First-principles data

Compound & System & Theory & Average length of the stretching bonds [Å] \\
\hline
(101) surface of α-cristobalite SiO$_{2}$ with 4.9 Q³ silanols/nm² & band of the Si-O stretch of OH bonded to Hf and Si (one mode per cell) at the reacting site before the step O-Hf(OMe)3* + H2O → O-Hf(OH)(OMe)2* + MeOH (earlier: Hf(OMe)4 monomer binds at O-H and loses OMe as MeOH), supercell cross-section 1.6 nm² & rev-vdW-DF2 & 1.679 \\